DFT results

## MnCrLaC2 (space group I-4m2)
DFT (r2SCAN) results
remark: metallic, and in good metals electrons carry most of the heat
B/G: 1.82
compressional wave velocity: 5.79 km/s
transverse sound velocity: 3.26 km/s
mean acoustic wave velocity: 3.63 km/s
Debye temperature θD: 457 K
κL,min: 1.2 W/m-K

## CuCo2Ge2 (space group Pmma)
DFT (r2SCAN) results
remark: metallic, and in good metals electrons carry most of the heat
B/G: 1.91
compressional wave velocity: 5.87 km/s
transverse sound velocity: 3.26 km/s
mean acoustic wave velocity: 3.63 km/s
Debye temperature θD: 464 K
κL,min: 1.3 W/m-K

## La5Mg4Zn4 (space group I4/m)
DFT (r2SCAN) results
remark: metallic, and in good metals electrons carry most of the heat
B/G: 2.33
compressional wave velocity: 3.60 km/s
transverse sound velocity: 1.88 km/s
mean acoustic wave velocity: 2.10 km/s
Debye temperature θD: 210 K
κL,min: 0.46 W/m-K

## Zr5As2Te4 (space group R-3m)
r2SCAN+rVV10 results
remark: metallic, and in good metals electrons carry most of the heat
B/G: 1.79
compressional wave velocity: 3.89 km/s
transverse sound velocity: 2.20 km/s
mean acoustic wave velocity: 2.45 km/s
Debye temperature θD: 251 K
κL,min: 0.55 W/m-K

## NiCl2O8 (space group R-3)
r2SCAN+rVV10 results
B/G: 1.07
compressional wave velocity: 4.30 km/s
transverse sound velocity: 2.77 km/s
mean acoustic wave velocity: 3.04 km/s
Debye temperature θD: 393 K
κL,min: 1.0 W/m-K

## SnCa2S4 (space group Pbam)
DFT (r2SCAN) results
B/G: 1.87
compressional wave velocity: 5.54 km/s
transverse sound velocity: 3.10 km/s
mean acoustic wave velocity: 3.45 km/s
Debye temperature θD: 362 K
κL,min: 0.81 W/m-K

## NiGeP3 (space group Cc)
DFT (r2SCAN) results
remark: metallic, and in good metals electrons carry most of the heat
B/G: 1.69
compressional wave velocity: 6.55 km/s
transverse sound velocity: 3.77 km/s
mean acoustic wave velocity: 4.19 km/s
Debye temperature θD: 495 K
κL,min: 1.2 W/m-K

## Mo2Sm2O7 (space group I4_1/a)
r2SCAN+U results
B/G: 2.18
compressional wave velocity: 6.65 km/s
transverse sound velocity: 3.55 km/s
mean acoustic wave velocity: 3.96 km/s
Debye temperature θD: 503 K
κL,min: 1.4 W/m-K